formula & system & theory & remark & energy relative to the bulk monoclinic (P21/c) phase and free H2O at 0 K [meV per cation] & energy of the crystal that it was cut from relative to the bulk monoclinic (P21/c) phase [meV per cation] \\
\hline
substrate-free HfO$_2$ film 5 cation layers thick, cut parallel to the (101) plane of the tetragonal P42/nmc crystal & indexed in a 3.6 × 3.6 × 5.2 Å basis, double-sided H$_2$O adsorption, 1 per side per 45 Å² cell & r2SCAN+rVV10 & not checked against measurements & 374.1 & 127.8 \\
a free-standing (011) film of 8 cation layers cut from antipolar orthorhombic (Pbca) ZrO2 & indexed on a 10.1 × 5.3 × 5.1 Å cell, with 3 H2O taken up on each face per 74 Å² cell & LDA on r2SCAN+rVV10 geometries & not checked against measurements & 168.1 & 26.4 \\
unsupported 8-cation-layer (110) slab cleaved from ferroelectric o-Hf$_{0.5}$Zr$_{0.5}$O$_2$ (Pca21) & P ∥ c, alternating Hf/Zr planes, 3 H$_2$O(ads)/37 Å² on each face & r2SCAN+rVV10 & not checked against measurements & -52.0 & 39.3 \\